1. Si–N bond scission by aqueous HF/HCl in the SiN_x model cluster Si(NH2)2(OH)-NHSiH3, 3 further explicit waters, etchant at 1 mol/L, its parts already together, associative path: ωB97M-V/SMD//B3LYP-D4 (remark: this method missed its lab check; the vibrations don't confirm a saddle) electronic energy of the second transition state relative to the separated reactants (Si-O forms) -167.2 kJ/mol
2. SiO2 on the polar faces of 4H-SiC (model 3), O atom (bonded to 2 Si at 1.65 to 1.67 Å with an angle of 136°; 1.0 Å into the amorphous SiO2 from the interface at the Si face (0001) of 4H-SiC) in a stack: PBEsol ΔSCF on HSE06 geometries (remark: atoms' shifts narrowly missed their lab check; one small model of the interface) core-level O 1s binding-energy shift (relative to the mean line inside the amorphous SiO2) -0.79 eV, initial-state part of the O 1s shift (relative to the mean line inside the amorphous SiO2) 0.00 eV, final-state (screening) part of the O 1s shift (relative to the mean line inside the amorphous SiO2) -0.79 eV
3. interstitial O2 molecule in amorphous In-Ga-Zn oxide (In:Ga:Zn = 1:2:1), charge -2, as a peroxide ion, with O bonded to Zn at 2.01 Å, Zn at 2.07 Å, and O bonded to Ga at 1.91 Å, Zn at 2.13 Å: r²SCAN (remark: a learned potential made the glass) O-O bond length 1.482 Å, highest harmonic wavenumber of the defect's atoms, with the host held 890 cm-1, mean Bader charge of that O -0.72 e
4. bond-breaking step that turns adsorbed SiHF into adsorbed SiF plus hydrogen adatom on Ni/Si-terminated NiSi(111): RPBE//rev-vdW-DF2 (remark: the surface itself rearranges) activation barrier from the adsorbed reactant 0.43 eV
5. amorphous oxide of Ga and Zn in the atomic ratio 1:5, Ga atom (with a share of the trapped electrons; neighbours O at 1.81, 1.87 and 1.90 Å; nearest metal Zn at 2.40 Å; 4.15 Å from the defect) at interstitial H (charge -1; as a hydroxyl; nearest metals Zn at 2.2 Å, Ga at 2.3 Å, Zn at 2.5 Å, Zn at 2.6 Å and Zn at 2.7 Å): LAK on r2SCAN geometries (remark: such values missed their lab check; a learned potential made the glass; metals trap two of the electrons, and in HSE06 such forms are almost never as stable as charge +1; includes a lasting rearrangement of the glass) quadrupole coupling C_Q of ⁷¹Ga 21.9 MHz, field-gradient asymmetry η 0.76
6. reaction of [WO2(OH)2(H2O)2] with H2O2 in water to give [WO(O2)(OH)2(H2O)2] and H2O, ligand, in any protonation state: peroxide: ωB97M-V/SMD//B3LYP-D4 with no outer waters (remark: not checked against measurements, and ωB97M-V/SMD's mean absolute error on binding constants is 8.1 log units) log10 of the equilibrium constant at 25 °C 2.6, standard Gibbs energy of reaction at 25 °C -15.0 kJ/mol
7. Al(N(CH3)2)2(acac) adsorbed on Al-terminated RuAl(100), acac: acetylacetonate: optB88-vdW//rev-vdW-DF2 (remark: the same calculation in rev-vdW-DF2 missed its lab check) adsorption energy (negative if bound) -3.61 eV, formation energy (against Al(s), CH4(g), H2O(g), NH3(g) and H2(g)) 2.71 eV
8. hydroxylated monoclinic HfO2 (-111) facet with 2.3 terminal OH and 2.3 μ-OH groups per nm², surface O atom (bonded to 3 Hf, and to Mo of the adsorbate; 1.5 Å below the adsorbate-free surface's top heavy atom) beside the adsorbed product of the step O-MoO2Cl* + H2O → O-MoO2(OH)* + HCl (earlier: MoO2Cl2 binds at O-H and loses Cl as HCl), coverage 0.76 per nm²: r2SCAN on r2SCAN+rVV10 geometries (remark: the product may have lower forms) Bader charge of O (ground state) -1.32 e, Bader charge of O (with the core hole, counting its charge) -0.82 e
9. aqueous [Ge(H2PO4)2(OH)2(H2O)], trigonal bipyramidal, singlet, ligand bound by 2 phosphoryl O, protonated at phosphoryl O ×4; ligand, in any protonation state: phosphate: B3LYP-D4/C-PCM with no outer waters shortest bond length from Ge to the ligand's phosphoryl O 1.826 Å, longest bond length from Ge to the ligand's phosphoryl O 1.875 Å, shortest bond length from Ge to hydroxide 1.762 Å, longest bond length from Ge to hydroxide 1.782 Å, bond length from Ge to water 2.083 Å
10. Cu(100) surface alloy with 25 at.% Au in the outermost layer: RPBE (remark: the added element's arrangement is assumed) work function 4.50 eV
11. amorphous 10:1:1 indium-gallium-zinc oxide, O atom (bonded to 3 In; 3.45 Å from the defect) at an O vacancy (charge 0; the missing O was bonded to 3 In; nearest metals In at 1.5 Å, In at 1.9 Å, In at 2.6 Å, In at 3.0 Å and In at 3.5 Å): r²SCAN (remark: such values missed their lab check; a learned potential made the glass) quadrupole coupling C_Q of ¹⁷O 5.07 MHz, field-gradient asymmetry η 0.34
12. isolated Sr⁰–La⁰ atom pair, lowest electronic state found, relative to the separate atoms: scalar-relativistic CCSD(T) (remark: not checked against measurements; less sure, as one determinant describes the pair poorly) interaction energy (0.5 Å apart) 3005.8 eV, interaction energy (2.4 Å apart) 2.157 eV, interaction energy (2.6 Å apart) 1.208 eV, interaction energy (2.8 Å apart) 0.683 eV, interaction energy (3 Å apart) 0.334 eV
13. clean a-Al2O3, ligand transfer O* + NbF5 → O-NbF4* + F*, which hands F to a top Al atom (originally bonded to 3 O), 1.11 nm² cell: transition-state theory on HSE06-D3(BJ)//r2SCAN+rVV10 (remark: not checked against measurements; a higher saddle may lie on the way; a ligand has nearly transferred in the adsorbed state; one patch of a glass that a learned potential made; other bonds change too) log10 of the rate constant of crossing the barrier in s⁻¹ (from the adsorbed state, 150 °C) 9.1, log10 of the rate constant of crossing the barrier in s⁻¹ (from the adsorbed state, 250 °C) 10.0, log10 of the rate constant of crossing the barrier in s⁻¹ (from the adsorbed state, 350 °C) 10.6
14. ruthenium (Ru) (No. 194): PBEsol + non-self-consistent spin-orbit coupling on rescaled r2SCAN geometries (remark: not checked against measurements) bulk ballistic conductance per area at 300 K (along [1-210]) 1.46 ×10¹⁵ S/m²
15. perovskite CaTiO3:La,Al (6 La_Ca + 6 Al_Ti per 8 f.u.), one quasi-random cell, stress-free, space group Amm2: r2SCAN+rVV10 (remark: not checked against measurements) mean bond length of Ca 2.615 Å, shortest bond of Ca 2.433 Å, effective coordination number of Ca 10.2, largest displacement of Ca from its ideal site 0.17 Å, mean bond length of La 2.623 Å, shortest bond of La 2.422 Å
16. methylated a-SiO2 slab modeling SiOCH, bearing 2.8 Si-CH3 groups and 1.4 OH groups per nm², reaction O-H* + SiMe2(nBu)(NMe2) → O-SiMe2(nBu)* + HNMe2 (SiMe2(nBu)(NMe2) = butyl(dimethylamino)dimethylsilane), 1.45 nm² cell: HSE06-D3(BJ)//r2SCAN+rVV10 (remark: r2SCAN+rVV10 missed its lab check on barriers; one patch of a glass that a learned potential made; the slab may have a lower form) activation barrier (from the adsorbed state) 0.61 eV, transition-state energy (relative to the separated reactants) -0.53 eV
17. elementary step AlCl2I* + * → AlCl2* + I* on Al3Ti(110) with Al termination: harmonic transition-state theory on optB88-vdW//rev-vdW-DF2 (remark: the same calculation in rev-vdW-DF2 missed its lab check on barriers) log10 of the forward rate constant in s⁻¹ (200 °C) 11.6, log10 of the forward rate constant in s⁻¹ (300 °C) 11.8, log10 of the forward rate constant in s⁻¹ (400 °C) 11.9, log10 of the backward rate constant in s⁻¹ (300 °C, per site at unit coverages) 11.8, log10 of the reaction probability per collision from the gas (300 °C) 0.0
18. gas-phase reaction HfMeCl3 → HfCl3 + Me: PBE0-D3(BJ) Hf-C distance to the leaving ligand in the reactant 2.162 Å, total Wiberg-Mayer bond order to the leaving ligand 0.93, relaxed force constant of the bond that breaks 221 N/m, Bader charge on the leaving ligand in the reactant -0.49 e, electronic dissociation energy to unrelaxed fragments 379 kJ/mol
19. pseudomorphic Mo film on Nb(110), 2 monolayers: r2SCAN+rVV10 work function 4.53 eV, shortest distance from the first layer to substrate Nb 2.78 Å, Bader charge per atom of the first layer -0.13 e, magnitude of the top layer's Hirshfeld spin moment per atom 0.00 μB, top layer's d-band centre relative to the Fermi level -0.03 eV
20. transition state in the aqueous cleavage of the Zr-O bond of ZrF3-OZr(OH)3 (a cluster model of ZrO2) by water, 3 further explicit waters, in pure water, hydrolysis; at this point: Zr-O breaks: ωB97M-V/SMD//B3LYP-D4 Zr-O Wiberg bond order (bond to the leaving group) 0.10, intrinsic atomic orbital charge on the central Zr 1.88 e, intrinsic atomic orbital charge on the leaving O -0.83 e
21. the gas-phase dissociation SiH(NCO)⁺ → Si(NCO) + H⁺: ωB97M-V//ωB97X-D3(BJ) (remark: not checked against measurements) dissociation energy at 0 K 7.79 eV
22. low-density a-InGaZnO4 model with ρ = 5.53 g·cm⁻³, O atom (bonded to 2 In and 1 Zn at 1.86 to 2.12 Å), defect-free, quenched sample 3: r²SCAN (remark: such values missed their lab check; a learned potential made the glass) quadrupole coupling C_Q of ¹⁷O 4.19 MHz, field-gradient asymmetry η 0.17
23. reaction MoO2Br2(g) + 3/2 N2H4(g) → Mo(s) + 3/2 N2(g) + 2 HBr(g) + 2 H2O(g): optB88-vdW//rev-vdW-DF2 (remark: this method missed its lab check, putting depositions too far uphill) electronic reaction energy 0.47 eV, reaction free energy with each gas at 1 bar (200 °C) -1.85 eV, reaction free energy with each gas at 1 bar (300 °C) -2.25 eV, reaction free energy with each gas at 1 bar (400 °C) -2.66 eV
24. bare, unpassivated (100) TiN, N atom (bonded to 2 C and Zr) of intact adsorbed Zr(NMe2)4, coverage 0.86 per nm²: r2SCAN on r2SCAN+rVV10 geometries Bader charge of N (ground state) -1.27 e
25. surface reaction SiBrCl2(ads) → SiBrCl(ads) + Cl(ads) on C49-TiSi2(021) with Si termination (lattice parameters a < c < b): optB88-vdW//rev-vdW-DF2 (remark: not checked against measurements) reaction energy (each species adsorbed separately) -0.53 eV
26. perovskite cell of 8 SrTiO3 units with 6 of its strontium atoms replaced by calcium, one quasi-random cell, stress-free, space group P42mc, pseudocubic axes a ≤ b ≤ c, single domain at 0 K and fixed strain: r2SCAN+rVV10 with PBEsol's Born charges and ε∞ (remark: this method missed its lab check; the perovskite cell's tilts and polarity may come from its cation order; the cell is polar, so this may be a frozen ferroelectric's response; omits the quantum motion that keeps real SrTiO3 non-polar) permittivity between fields of ±1 MV/cm (along b) 138, polarization induced by 1 MV/cm (along b) 12.13 μC/cm², energy density stored at 1 MV/cm (along b) 5.56 J/cm³
27. gas-phase reaction WCl5(OH) → WCl5 + OH: ωB97M-V//PBE0-D3(BJ) (remark: not checked against measurements; spin-orbit coupling is treated only roughly) bond dissociation enthalpy at 298 K 260.3 kJ/mol, Gibbs energy of reaction at 298 K and 1 bar 215 kJ/mol, Gibbs energy of reaction at 500 K and 1 bar 185 kJ/mol, Gibbs energy of reaction at 700 K and 1 bar 156 kJ/mol
28. nitrogen interstitial embedded in the layer of an unsupported 2H-MoSe2 monolayer: HSE (remark: the same atoms are lower as another defect; such sites, shapes and spins missed their lab check) net spin moment (charge +1) 0.0 μB, distance from the N atom to its nearest neighbour, Mo (charge +1) 2.03 Å, Bader charge of the N atom (charge +1) -0.99 e, net spin moment (charge 0) 1 μB, distance from the N atom to its nearest neighbour, Mo (charge 0) 2.00 Å, Bader charge of the N atom (charge 0) -1.07 e
29. bcc W(110) / C11b WSi2(110) junction, listed from the bottom up, matched at 10:4 surface cells, strained by up to 0.5%, each crystal's close-packed rows turned from the last one's by 5°: r2SCAN + Landauer transport (remark: this method missed its lab check on sharp joins of pure metals; an idealized interface; sensitive to the cell, as the crystal has few channels) specific resistance 10.4 fΩ m², mean electron reflection probability (incident from the lower W) 91.6 %, mean electron reflection probability (incident from the upper WSi2) 48.7 %, Landauer conductance per area 0.06760 ×10¹⁵ S/m²
30. the aqueous conversion of [MoO3(C2H3O2)]⁻ (tetrahedral, singlet, ligand bound by 1 carboxyl O) to [MoO2(C2H3O2)(OH)2(H2O)]⁻ (octahedral, singlet, ligand bound by 1 carboxyl O), balanced by liquid water; ligand, in any protonation state: acetate: PBE0-D3(BJ)/SMD//B3LYP-D4 with no outer waters (remark: not checked against measurements) standard Gibbs energy change at 25 °C 24.5 kJ/mol
31. TaCoB2 (No. 62), r2SCAN structure, axes b < a < c: r2SCAN with spin–orbit coupling + Boltzmann transport with a constant relaxation time (remark: the same calculation in r2SCAN missed its lab check on Hall coefficients for a constant mean free path; a component's sign depends on the scattering that is assumed) ordinary weak-field Hall coefficient at 295 K (negative if electron-like) (field along a) 2.57 ×10⁻¹⁰ m³/C, ordinary weak-field Hall coefficient at 295 K (negative if electron-like) (field along b) 2.99 ×10⁻¹⁰ m³/C, ordinary weak-field Hall coefficient at 295 K (negative if electron-like) (field along c) 0.044 ×10⁻¹⁰ m³/C, ordinary weak-field Hall coefficient at 295 K (negative if electron-like) (averaged over directions) 1.87 ×10⁻¹⁰ m³/C
32. isolated H⁰–Cr⁰ atom pair, lowest electronic state found, classical scattering by the repulsive part of the potential, by centre-of-mass energy: scalar-relativistic CCSD(T) (remark: not checked against measurements) momentum-transfer cross section (at 100 eV) 0.781 Å², momentum-transfer cross section (at 300 eV) 0.355 Å²